[rev-vdW-DF2] a layer of atomic O on the Si/Ti-terminated Ti5Si3(0001) surface, 4.2 O atoms/nm² (remark: this method missed its lab check on pure metals): mean adsorption energy per O atom (O taken from gaseous H2O minus H2, negative if exothermic) = -2.23 eV